First-principles data

formula; symmetry; functional; result
AlBaH₅; P2₁, No. 4; DFT-HSE06; computed bandgap energy 4.31 eV
PtNaH₃; Pm-3m, No. 221; anisotropic Eliashberg theory in r2SCAN; superconducting transition temperature from anisotropic Eliashberg theory with the r2SCAN functional 0.0 K
Al₃ScC₃; P6₃/mmc, No. 194; DFT-r2SCAN; optical dielectric constant calculated with r2SCAN 9.89
Au₂CaGe₂; I4/mmm, No. 139; r2SCAN, from the optical spectrum; conduction-electron plasma energy 5.86 eV